First-principles data

Compound & Space group & Method & Computed band gap [eV] & measured \\
\hline
Si3H6S & P1 & HSE06 & 3.18 & - \\
barium zinc fluoride & I4$_1$/a, no. 88 & r2SCAN & 5.88 & - \\
LuBiI$_3$Br$_3$ & R3, no. 146 & HSE06 & 3.96 & - \\
magnesium phosphide & P$\bar{3}$m1, no. 164 & HSE06 & 1.86 & Mg3P2 (Ia-3): band gap 1.6 eV (approximate value) \\
PtTiO$_4$ & I4$_1$md, no. 109 & DD-r²SCANH with spin-orbit coupling & 2.14 & - \\
BaHf(AsO$_4$)$_2$ & C2/m, no. 12 & HSE06 & 6.10 & - \\
MgAl$_2$Te$_4$ & R$\bar{3}$m, no. 166 & HSE06 & 1.35 & - \\
Sr2SnCl6 & P-62m & HSE06 & 4.16 & - \\